(100) AlOsRe4WV3 surface (I4/mmm, no. 139); DFT-r2SCAN; electron work function: 4.94 eV
(310) Ru2Tm3La2 surface (P-1, no. 2); DFT-r2SCAN; electron work function: 3.00 eV
(221) Al3Pa surface (Pm-3m, no. 221); DFT-r2SCAN; electron work function: 3.84 eV
(10-12) Th3Ca2Ge3 surface (P6_3/mcm, no. 193); DFT-PBEsol; electron work function: 3.13 eV
NiCu2Au5 (Pbam), (201) surface, no spin; DFT-r2SCAN; electron work function: 5.10 eV
Ti3BN (Pnma), (100) surface; DFT-r2SCAN; electron work function: 3.39 eV
(100) Al9Ir3Y2 surface (Cmcm, no. 63); DFT-r2SCAN; electron work function: 4.22 eV
(010) CuAsTe surface (Pnma, no. 62); r2SCAN+rVV10; electron work function: 5.00 eV
ScNiB2 (Cmcm), (111) surface, no spin; DFT-r2SCAN; electron work function: 4.03 eV
(112) Hf2Sb surface (P4/nmm, no. 129); DFT-PBEsol; electron work function: 3.94 eV
VWMn2Fe2AlSi (P-4m2), (113) surface, no spin; DFT-r2SCAN; electron work function: 4.39 eV
Ta5GaSi3 (Pnma), (120) surface; DFT-r2SCAN; electron work function: 4.39 eV
LuTi2N2 (Immm), (105) surface; DFT-PBEsol; electron work function: 3.01 eV
(001) Sn5Ag3P6 surface (I-42m, no. 121); DFT-r2SCAN; electron work function: 4.45 eV
(100) AlGd surface (Pbcm, no. 57); DFT-r2SCAN; electron work function: 3.18 eV
In3Te2Se (I4/mmm), (112) surface; r2SCAN+rVV10; electron work function: 4.31 eV
(010) RuLa surface (Cmcm, no. 63); DFT-r2SCAN; electron work function: 2.67 eV
(02-21) Zn3CuMg2 surface (R-3m, no. 166); DFT-r2SCAN; electron work function: 4.17 eV
(001) AuCs2H2 surface (I4/mmm, no. 139); r2SCAN+rVV10; electron work function: 1.80 eV
(10-12) ZnAgZr surface (P6_3/mmc, no. 194); DFT-r2SCAN; electron work function: 4.02 eV
Ru2PtAl4 (I4/mmm), (110) surface; DFT-r2SCAN; electron work function: 4.78 eV
(10-10) Ni7Sc3B2 surface (P6_3/mmc, no. 194), without spin polarization; DFT-r2SCAN; electron work function: 3.99 eV
(0001) Lu2C surface (P-3m1, no. 164); DFT-r2SCAN; electron work function: 3.75 eV
(0001) AlCaC surface (R-3m, no. 166); r2SCAN+rVV10; electron work function: 4.01 eV
Zr15Ge6C10 (P-3m1), (0001) surface; DFT-r2SCAN; electron work function: 5.08 eV
(110) Y4Sb3O surface (P4/nmm, no. 129); DFT-r2SCAN; electron work function: 3.18 eV
(001) GaNiMg surface (P4/nmm, no. 129); DFT-r2SCAN; electron work function: 3.15 eV
(001) TiZr2Te2 surface (I4/mmm, no. 139); r2SCAN+rVV10; electron work function: 4.06 eV
(201) Al7Ti5 surface (C2/m, no. 12); DFT-r2SCAN; electron work function: 4.37 eV
(10-11) YBaO2 surface (R-3m, no. 166); r2SCAN+rVV10; electron work function: 2.79 eV
(112) In6ZnBa surface (P4/mmm, no. 123); DFT-r2SCAN; electron work function: 3.59 eV
(112) ZrSb2 surface (I4/mcm, no. 140); DFT-r2SCAN; electron work function: 4.48 eV